Simulation summary

BaAgCrTe3 (space group No. 11) | r2SCAN+rVV10 | elastic constant (C46): -2.9 GPa
ErRuGe (space group Pnma) | r²SCAN | elastic constant (C11): 211 GPa | elastic constant (C12): 88.8 GPa | elastic constant (C13): 90.6 GPa | elastic constant (C22): 211 GPa | elastic constant (C23): 135 GPa | elastic constant (C33): 199 GPa
Nb2IrGa (space group Pmmm) | r²SCAN | elastic constant (C44): 127 GPa | elastic constant (C55): 32.1 GPa | elastic constant (C66): 146 GPa
C20H24CoN14O4 (space group No. 2) | r2SCAN+rVV10 | elastic constant (C11): 33.9 GPa | elastic constant (C12): 16.1 GPa | elastic constant (C13): 23.7 GPa | elastic constant (C22): 20.8 GPa | elastic constant (C23): 18.4 GPa | elastic constant (C33): 40.4 GPa
ScAu8 (space group No. 139) | r²SCAN | elastic constant (C11): 158 GPa | elastic constant (C12): 130 GPa | elastic constant (C13): 137 GPa | elastic constant (C33): 157 GPa | elastic constant (C44): 27.6 GPa | elastic constant (C66): 16.9 GPa
Ti6Ru7Al16 (space group No. 225) | r²SCAN | elastic constant (C11): 230 GPa | elastic constant (C12): 114 GPa | elastic constant (C44): 104 GPa
TlInSiS4 (space group No. 62) | r2SCAN+rVV10 (remark: elastically unstable) | elastic constant (C11): 60.8 GPa | elastic constant (C12): 6.1 GPa | elastic constant (C13): 11.6 GPa | elastic constant (C22): 43.2 GPa | elastic constant (C23): 9.7 GPa | elastic constant (C33): 26.9 GPa
CuAlCr4Se8 (space group No. 216) | r²SCAN | elastic constant (C11): 121 GPa | elastic constant (C12): 59.5 GPa | elastic constant (C44): 44.7 GPa